Calculated properties

| crystal | space group | theory | remark | E_mix (ref. Pt₂CuAl and Ag₂CuAl, both P4/mmm) [meV/atom] |
|---|---|---|---|---|
| AgPtCuAl | Pmmm | vdW-DF-cx | doubtful: the cell and its end members may not have kept one structure | 11.47 |
| AgPt₃Cu₂Al₂ | Fmmm | r2SCAN+SOC | doubtful: the cell and its end members may not have kept one structure | -0.754 |